DFT results

crystal & case & functional & remark & transition-state energy referenced to the reactants at infinite separation [eV] & activation barrier relative to the adsorbed state [eV] & transition-state energy difference between the inhibited and uninhibited surfaces (inhibited − uninhibited, each at its best site) [eV] & energy change of reaction from isolated reactants to adsorbed products [eV] & ΔEr for non-interacting reactants going to non-interacting products [eV] \\
\hline
a-SiO₂ slab with 4.1 surface OH per nm² & reaction O-H* + MoOCl4 → O-MoOCl3* + HCl at a full inhibitor layer of (dimethylamino)trimethylsilane (bound by SiMe3(NMe2) + H* → SiC3H9* + C2H7N; 2.8 per nm²), less one molecule per cell,, 1.45 nm² surface unit cell & optB88-vdW//r2SCAN+rVV10 & not checked against measurements; one patch of a glass that a learned potential made; the slab has a lower form & 0.20 & 1.01 & 0.62 & -0.25 & 0.05 \\